Calculations on the zinc cadmium telluride ZnCd5Te6 (P31m) with WC yield a theoretical band gap of 0.90 eV.
Calculations on Pb2ZrSnO6 (Pmm2) (-1.5% uniaxial strain along [100]) with DFT (PBE) yield a theoretical smallest direct gap of 2.706 eV.
With DFT (PBE), we obtain for Na2FBr (Pmmn) ((100) biaxial strain, ε = -2.4%) a longest distance from Na to its first shell of neighbours of 2.486 Å and a strain normal to the (100) plane of 1.192 %.
With DFT-LDA, we obtain for the calcium lead telluride CaPbTe2 (P4/mmm) a theoretical smallest direct gap of 0.849 eV.